Calculated properties

| crystal | symmetry | method | energy separation ΔE to the next valence band [eV] |
|---|---|---|---|
| LaGaPo2 | R-3m | r²SCAN+rVV10 | 0.98 |
| LiBa4Sb3O12 | Im-3m | r2SCAN | 0.00 |
| MgAl2Br8 | C2/c | r²SCAN+rVV10 | 0.00 |
| Tl2ThTe3 | C2/m | r²SCAN+rVV10 | 0.42 |
| C28H24O4 | P-1 | r²SCAN+rVV10 | 0.93 |
| Cs2Al2O3F2 | C2/m | r2SCAN | 0.10 |
| C4H12ClP | P6_3mc | r²SCAN+rVV10 | 0.00 |
| C26H24N6O4 | P-1 | r²SCAN+rVV10 | 0.02 |
| NH4NbO(C2O4)2·4H2O | P2_1/m | r²SCAN+rVV10 | 0.00 |
| Cu3TaTe4 | P-43m | r²SCAN+rVV10 | 0.00 |
| Rb3SmY2Se6 | C2/m | r²SCAN+rVV10 | 0.00 |
| oP32-Ge | - | r2SCAN | 0.17 |
| Tl2AgPaS4 | P2/m | r²SCAN+rVV10 | 0.45 |
| CsBiSiO4 | P21/m | r2SCAN | 0.01 |
| NaRaIrH6 | F-43m | r2SCAN | 0.00 |
| C14H11N3O2S | P-1 | r²SCAN+rVV10 | 0.09 |